Calculated properties

## non-crystalline InGaZnO4, Ga atom (bonded to 4 O at 1.81 to 1.90 Å) (the higher in coupling of 2 such), defect-free, quenched sample 5
DFT (r2SCAN) results
remark: such values missed their lab check; a learned potential made the glass
⁷¹Ga quadrupolar coupling constant C_Q: 17.3 MHz
quadrupolar asymmetry: 0.78